Calculated properties

We ran B3LYP-D4/C-PCM with no outer waters on aqueous [Co(OH)(H2O)5]⁺ (octahedral, quartet) and found that its Co–OH bond length is 1.942 Å, its r_min(Co–O_water) is 2.152 Å and its longest Co–water bond distance is 2.199 Å.